First-principles data

Na2AcLuTe4 (P2/m) by GGA-PBEsol -> hole mass (harmonic mean over directions) 0.356 m_e, shear modulus (Hill average) 17.29 GPa, Young's modulus (Hill average) 43.45 GPa, Poisson's ratio (Hill average) 0.256, longitudinal speed of sound in a polycrystal 2.949 km/s
Ga2Si2S3O3 (P1) by GGA-PBEsol -> hole mass (harmonic mean over directions) 1.265 m_e, shear modulus (Hill average) 28.24 GPa, Young's modulus (Hill average) 71.86 GPa, Poisson's ratio (Hill average) 0.272, longitudinal speed of sound in a polycrystal 5.040 km/s